First-principles data

Q: What does optB88-vdW give for ordered W<sub>0.5</sub>Mo<sub>0.5</sub>Te<sub>2</sub> (space group P-6m2)?
A: The formation enthalpy is -0.08 eV per atom.

Q: What does PET-OMat-S (machine-learned potential) give for AgZr<sub>2</sub> (space group I4/mmm) (under 1.5 GPa) (remark: without LO-TO splitting)?
A: The ω<sub>max</sub>(Γ) is 197 cm⁻¹.